Calculated properties

the transition state of the gas-phase reaction WF6 + B(OH)(OSiH3)2 → W(OB(OSiH3)2)F5 + HF (singlet path; second reactant: a molecular model of boron's hydroxyl; surface modeled: silica) was studied in ωB97X-D3(BJ), where its bond-breaking W···F distance equals 2.22 Å, its W-F Mayer bond order (breaking bond) equals 0.46, its bond-breaking H···O distance equals 1.29 Å, its H-O Mayer bond order (breaking bond) equals 0.31, its interatomic distance R(W-O) of the incipient bond equals 2.02 Å and its Mayer bond order of the forming W-O bond equals 0.77.

Within r²SCAN with semicore states, an O atom (bonded to 4 In at 2.07 to 2.33 Å) in amorphous In-Zn mixed oxide with a molar In-to-Zn ratio of 5:1 (sample 2, generated by quenching, no defect introduced) (remark: such values missed their lab check; a learned potential made the glass) is found to have a ¹⁷O NMR quadrupolar coupling parameter C_Q of 3.10 MHz.

An O atom (neighbours Zn at 1.89 Å (which has 4 O), In at 2.05 Å (4 O), In at 2.08 Å (5 O); 3.48 Å from the defect) at interstitial H (charge -1; as H on metal; nearest metals Zn at 1.7 Å, In at 2.0 Å, Ga at 2.9 Å, Zn at 2.9 Å and Zn at 3.2 Å) in amorphous phase of In-Ga-Zn-O with 3:1:2 cation stoichiometry was studied in LAK ΔSCF on r²SCAN geometries (remark: not checked against measurements; a learned potential made the glass; usually not the lowest form at this charge; without the cell's charged background, about 0.2 eV higher per unit of positive charge), where its O 1s XPS binding energy shift vs. the mean over O atoms in the defect-free film equals -0.14 eV.

the reaction Hdmap* → dmap* + H* on Si-terminated NiSi2(111) (Hdmap: 1-dimethylamino-2-propanol, dmap: 1-dimethylamino-2-propoxide) was studied in optB88-vdW//rev-vdW-DF2 (remark: the same calculation in rev-vdW-DF2 missed its lab check), where its energy barrier for the surface reaction from the adsorbed initial state equals 0.53 eV and its energy of the activated complex relative to the reactant in the gas phase equals -0.61 eV.

Within HSE06 ΔSCF on r²SCAN+rVV10 geometries, a surface Ga atom (bonded to 3 As, and to N of the adsorbate; 0.1 Å below the adsorbate-free surface's top heavy atom) beside the adsorbed product of the step SiMe3(NMe2) → SiMe3* + NMe2* on GaAs(110) (clean surface) (coverage = 0.74/nm2) (remark: its lab check passed, but had no case like this; the product may have lower forms) is found to have a Ga 2p3/2 relative binding energy (substrate line set to zero) of -0.33 eV.

a short-circuited LaNiO₃/KNbO₃/LaNiO₃ (001) capacitor with a tetragonal P4mm film and LaO-terminated electrodes (tFE = 17 cation layers, NbO₂-terminated, cubic perovskite LaNiO₃ strained to the FE lattice, sharp interfaces, single domain) was studied in r²SCAN+rVV10 (remark: not checked against measurements; carriers spilled into the film in r2SCAN+rVV10, so barriers and fields reflect a pinned band edge, not the interface), where its out-of-plane polarization ratio P_mid-film/P_bulk equals 41 %.

Within PBE0-D3(BJ)//ωB97X-D3(BJ) (ωB97X-V for some structures), the reactant-side complex (gas-phase oxidative addition, Ru(C₆H₆) + HCl → RuH(C₆H₆)Cl) (triplet state) (remark: not checked against measurements) is found to have an enthalpy change from the free reactants at 298 K of -47.3 kJ mol⁻¹.

the gas-phase oxidative addition Mo(CH2CHCH2)Cp(CO) + Si2H6 → Mo(CH2CHCH2)(SiH3)2Cp(CO) was studied in ωB97X-D3(BJ), where its TS entropy at 298 K and 1 bar relative to separated reactants (singlet pathway, step 1 of 2) equals -183.3 J/(mol K) and its ΔZPE‡ relative to separated reactants (singlet path, step 1 of 2) equals 8.6 kJ mol⁻¹.

The reaction [C4H12NSi]* + Hf(NMe2)4 → NMe2* + [C4H12NSi]Hf(NMe2)3* (Hf(NMe2)4 = tetrakis(dimethylamido)hafnium) at a full inhibitor layer of bis(dimethylamino)dimethylsilane (bound by SiMe2(NMe2)2 → SiC4H12N* + C2H6N*; 1.1 per nm²), less one molecule per cell, on clean (100)-oriented TiN surface (1.78 nm² surface unit cell, gas-phase pressure of 10 Pa) was studied in transition-state theory on optB88-vdW//r²SCAN+rVV10 (remark: not checked against measurements; from a constrained structure, not a true saddle; its electronic state is in doubt; the final products' energy is unknown; with estimated vibrations), where its log10(r_net / s⁻¹) per site at 150 °C, competing reactions neglected equals -46.7, its log10(r_net / s⁻¹) per site at 250 °C, competing reactions neglected equals -35.2 and its log10(r_net / s⁻¹) per site at 350 °C, competing reactions neglected equals -27.5.

The reaction [C2H3O2]* + Mo(CO)6 → [C2H3O2]Mo(CO)5* + CO at a full inhibitor layer of acetic acid (bound by AcOH + NH2* → C2H3O2* + NH3; 4.3 per nm²), less one molecule per cell, on a-Si₃N₄ with 4.3 NH₂/nm² and 4.3 NH/nm² (1.16 nm² surface unit cell, gas-phase pressure of 10 Pa) was studied in transition-state theory on r²SCAN+rVV10 (remark: not checked against measurements; its edge-sharing tetrahedra may be unusually reactive; one patch of a glass that a learned potential made; the slab has a lower form; with estimated vibrations), where its log10(r_net / s⁻¹) per site at 150 °C, competing reactions neglected equals -7.3, its log10(r_net / s⁻¹) per site at 250 °C, competing reactions neglected equals -5.8 and its log10(r_net / s⁻¹) per site at 350 °C, competing reactions neglected equals -4.8.

Within r²SCAN+rVV10, an isolated slab with 6 metal-atom layers built from bulk ferroelectric Pca21 ZrO₂ in the (100) orientation (polar along c, each face carrying 2 H₂O per 26 Å² surface cell) (remark: not checked against measurements) is found to have an effective coordination number (ECoN) of cation layer 1, counted from the surface (average of the two surfaces) of 6.5, an effective coordination number (ECoN) of cation layer 2, counted from the surface (average of the two surfaces) of 6.6 and an effective coordination number (ECoN) of cation layer 3, counted from the surface (average of the two surfaces) of 6.7.

gaseous SiCl3Br⁻ (doublet, anion of: bromotrichlorosilane) was studied in ωB97X-D3(BJ), where its widest angle at silicon between two Si–Cl bonds equals 103 degrees.